First-principles data

Formula, Space group, Functional, Absorption of a small sphere in water (400 to 700 nm) [μm²/μm³], Absorption of a small sphere in water (700 to 1350 nm) [μm²/μm³]
Ag₄Sr₃Ge₄, "Immm, No. 71", r2SCAN meta-GGA, 21, 12
Fe₄VTa₅, "P4/mmm, No. 123", r2SCAN meta-GGA, 11, 4.4